r2SCAN on HSE06 geometries run on θ-Al2O3 (space group C2/m), vacancy of O next to interstitial H, charge 0, spin 1/2, on the O site with 3 Al at a mean 1.79 Å, about Cs symmetry, nucleus: O with 3 Al at 1.76 to 1.86 Å, 1.76 Å from the atom with the most spin, mean of 2 alike (remark: this charge is never the stable one) finished: ¹⁷O quadrupole coupling constant = 2.55 MHz, Voronoi spin population of the atom = 0.041 electrons
r2SCAN run on amorphous multicomponent oxide with In, Ga and Zn cations in a mole ratio of 2:3:1, In atom (bonded to 6 O; 3.52 Å from the defect) at interstitial H (charge -1; as H on metal; nearest metals In at 1.8 Å, Zn at 1.9 Å, Ga at 2.3 Å, In at 2.6 Å and In at 3.5 Å) (remark: such values missed their lab check, which had only other elements; a learned potential made the glass; usually not the lowest form at this charge; includes a lasting rearrangement of the glass) finished: ¹¹⁵In NMR quadrupolar coupling parameter C_Q = 248 MHz, quadrupolar asymmetry = 0.63
r2SCAN on HSE06 geometries run on baddeleyite-type HfO2, complex of a substitutional indium impurity at the hafnium site and a substitutional yttrium impurity at the hafnium site (InHf–YHf), charge -1, spin 1/2, about C1 symmetry, nucleus: Hf with 7 O at 2.03 to 2.24 Å, 2.13 Å from the atom with the most spin (remark: this charge is never the stable one; the isotropic part lacks core polarization) finished: A_iso(¹⁷⁷Hf) = -17.1 MHz, axial part (A∥ − A_iso)/2 of the ¹⁷⁷Hf hyperfine tensor = 0.24 MHz
optB88-vdW run on GaS (space group P63/mmc), β-GaS-type structure, in tension along [0001], other stresses relaxed finished: true tensile stress σ at ε = 10% = 1.36 GPa, true tensile stress σ at ε = 12.5% = 1.31 GPa
HSE06 ΔSCF on r2SCAN+rVV10 geometries run on hydroxylated hexagonal La2O3(0001), with 10.0 OH per nm², surface O atom (bonded to H and 2 La, and to Zr of the adsorbate; 0.2 Å above the adsorbate-free surface's top heavy atom) beside the adsorbed product of the step O-Zr(NEtMe)3* + H2O → O-Zr(NEtMe)2(OH)* + HNEtMe (earlier: Zr(NEtMe)4 binds at O-H and loses NEtMe as HNEtMe), coverage 0.83 per nm² (remark: its lab check passed, but had no case like this; one of several forms of this termination; the surface is metastable, as it has a lower form; the substrate's O line converged slowly; the product may have lower forms; a little less sure, as it converged slowly) finished: binding energy offset of the oxygen 1s photoemission peak from the substrate's own peak = 2.93 eV
rev-vdW-DF2 run on cyclo[CCH(O)CH2CH2CCHCH2CH2]* → cyclo[CCCH2CH2CCH(O)CH2CH2]* + H* on Ir(100) (remark: not checked against measurements) finished: energy change of the surface reaction, each species adsorbed on its own = -0.48 eV
DD-PBE0 on HSE06 geometries run on beta-Ga2O3 (space group #12), substitutional beryllium impurity at the gallium site (BeGa), charge 0, spin 1/2, on the Ga site with 4 O at a mean 1.84 Å, about Cs symmetry, nucleus: Ga with 4 O at 1.83 to 1.87 Å, 3.36 Å from the atom with the most spin, mean of 2 alike (remark: the isotropic part lacks core polarization) finished: gallium-69 contact hyperfine constant = -2.69 MHz, ⁶⁹Ga anisotropic hyperfine parameter b (A∥ = a + 2b) = 0.42 MHz
r2SCAN run on amorphous In-Ga-Zn oxide (In:Ga:Zn = 5:1:3), Ga atom (bonded to 4 O; 2.89 Å from the defect) at an O vacancy with one H 2.4 Å away (charge -1; as H on metal; the missing O was bonded to 2 In, 1 Ga and 1 Zn; the metals nearest to the vacant site are In at 1.5 Å, In at 1.8 Å, Zn at 2.6 Å, Ga at 2.9 Å and Zn at 3.7 Å) (remark: not checked against measurements; a learned potential made the glass; it may ionize in a larger cell; metals trap two of the electrons, and in HSE06 such forms are almost never as stable as charge +1; without the cell's charged background, about 0.2 eV higher per unit of positive charge; with the core hole its sign may differ) finished: initial-state Ga 1s core-level shift (CLS) from the mean Ga binding energy in the defect-free film = 0.10 eV, Ga 1s binding energy shift in the initial-state approximation, relative to the same atom without the defect = 0.00 eV
DD-PBE0 on HSE06 geometries run on bixbyite In2O3, substitutional technetium impurity at the indium site (TcIn), charge +3, spin 1/2, on the In site with 6 O at a mean 2.19 Å, about C2 symmetry, nucleus: In with 5 O at 2.12 to 2.18 Å, 3.49 Å from the atom with the most spin, mean of 2 alike (remark: the isotropic part lacks core polarization) finished: ¹¹⁵In isotropic hyperfine constant = 32.5 MHz, ¹¹⁵In anisotropic HF coupling A_aniso (A∥ = A_iso + 2A_aniso) = 1.11 MHz
HSE06 on r2SCAN geometries run on Zn-substituted 4H-SiC (P63mc, 2.78% of Si atoms replaced, dopant density 1.3×10²¹ cm⁻³), periodic array of neutral dopants, site beside 4 C (hexagonal), at the undoped r2SCAN lattice, site symmetry 3m, no spin-orbit coupling (remark: not checked against measurements; another form is close in energy, and other methods may prefer it) finished: shift due to doping of the lowest-lying minority-spin state of the split conduction band minimum (CBM) = 0.074 eV, spectral weight of the lowest component of the split conduction band minimum in the minority-spin channel = 72 %, doping-induced energy shift of the second-lowest CBM sublevel, minority spin = 0.322 eV, minority-spin spectral weight of the second-lowest level of the split conduction band edge = 24 %
HSE06 run on zircon (ZrSiO4), complex of a substitutional phosphorus impurity at the silicon site and a substitutional yttrium impurity at the zirconium site (PSi–YZr), in its lowest form at each charge (remark: the pair may not be bound; its two charges lie on unlike sites or axes; not checked against measurements) finished: CTL (0/-2) referenced to the valence band edge, cell volume changed hydrostatically by -1.5% = 5.984 eV, CTL (0/-2) referenced to the valence band edge, cell volume changed hydrostatically by +1.5% = 5.823 eV, CTL (0/-2) referenced to the valence band edge, -2% in-plane biaxial strain on (001) = 5.917 eV, CTL (0/-2) referenced to the valence band edge, +2% in-plane biaxial strain on (001) = 5.885 eV, (0/-2) charge transition level above the VBM at -1% strain under uniaxial stress along [100], most favorable defect orientation = 5.906 eV, (0/-2) charge transition level above the VBM at +1% strain under uniaxial stress along [100], most favorable defect orientation = 5.903 eV
optB88-vdW//rev-vdW-DF2 run on reaction Ni(Me-amd)* → Ni* + Me-amd* on Si-terminated NiSi2(111) precovered with 5.2 Cl per nm², 1.15 nm² cell, Me-amd: N,N'-dimethylacetamidinate (remark: the same calculation in rev-vdW-DF2 missed its lab check on clean surfaces' barriers; the clean surface was searched harder than the layer) finished: TS energy shift, covered minus clean surface, gas-referenced = 0.01 eV
HSE06-D3(BJ)//r2SCAN+rVV10 run on β-Si3N4(0001) with 6.0 Cl and 6.0 NH per nm², etch step (*N)2SiCl2 + HCl(g) → (*N)SiCl3 + *NH (HCl breaking the Si-N back bond; once the site has reacted with 1 HCl; the site also has a dative bond to *NH2), 1.50 nm² cell (remark: r2SCAN+rVV10 missed its lab check on barriers; a barrierless path may exist; a higher saddle may lie on the way; includes the relief of any strain from the step before; other bonds change too; the saddle covers only a later part of the step; the saddle covers only part of the step) finished: reverse barrier = 3.23 eV
PBEsol ΔSCF on r2SCAN+rVV10 geometries run on O-covered W(110) (0.50 ML, threefold sites, 2×1), C atom (in C2H5Zn; bonded to 2 H, C and Zn) of the adsorbed product of the step ZnEt2 → ZnEt* + Et*, coverage 0.88 per nm² (remark: its lab check passed, but had no case like this; the product may have lower forms) finished: C 1s core-level binding energy (CLBE, Fermi-level reference, aligned to one measured peak) = 283.33 eV
HSE06 run on near-interfacial V_O defect containing 2 added H atoms, a-HfO2 on a-InGa3Zn2O8, 0.7 Å into the amorphous InGa3Zn2O8 from interface 1 (remark: one site in one model; a metastable level; the passivant doesn't stay bonded at the defect; this method missed its lab check) finished: E(+3/+2) − E_V, with E_V of amorphous InGa3Zn2O8 = 1.44 eV
RPBE//rev-vdW-DF2 run on CH3CH(CH3)OH* dissociation to CH3CH(CH3)O* and H* on the Mo(110) surface at a Cp precoverage of 2.3 nm⁻², 1.75 nm² cell (remark: the reactant is unbound in this method, so this means little) finished: barrier height from the adsorbed reactant to the transition state = 0.26 eV